Computed values

DD-RSH-CAM run on BiSbTe3 in P2/m, fluorine interstitial (F_i), an ordered alloy finished: closest fluorine–antimony distance, charge state +1 = 2.06 angstrom, closest fluorine–bismuth distance, charge state -1 = 2.46 angstrom